LAK predicts that Ga2GeTe (space group I-42d) has an effective mass of electrons of 0.06 m₀. PBEsol predicts that Ba2BO3Br (space group P321) has an effective mass of electrons of 0.50 m₀. r²SCAN predicts that Ba2AlSbO6 (space group Fm-3m) has an effective mass of electrons of 0.28 m₀. TASK predicts that MgTiN2 (space group Pmmn) (remark: doubtful) has an effective mass of electrons of 0.45 m₀.